Calculated properties

Q: What does RPBE give for the Σ11 (113)[1-10] symmetric tilt grain boundary in fluorite NiSi2 (tension normal to the boundary at 0 K, lateral lattice fixed, 42-site bicrystal, minimum width 3.8 Å, boundary spacing 12 Å, 450 eV cutoff) (remark: not checked against measurements)?
A: The last normal stress before it first gives way is 15.7 GPa.

Task: estimate the DFT (r2SCAN) result for K substituting for Au at the Σ7 (321)[-111] symmetric tilt grain boundary in fcc Au (potassium at an areal density of one atom per 0.32 nm² of interface, tensile loading normal to the interface at 0 K, no transverse strain allowed, 44-site bicrystal with a minimum width of 5.1 Å and interfaces 12 Å apart) (remark: not checked against measurements).
Answer: last normal stress before it first gives way 5.7 GPa

Q: What does DFT (PBEsol) give for the Σ9 (221) symmetric tilt grain boundary about the [1-10] axis in fcc Al (tension normal to the boundary at 0 K, lateral lattice fixed, 80-site bicrystal, minimum width 5.6 Å, boundary spacing 14 Å, 450 eV cutoff) (remark: not checked against measurements)?
A: The last normal stress before it first gives way is 8.8 GPa.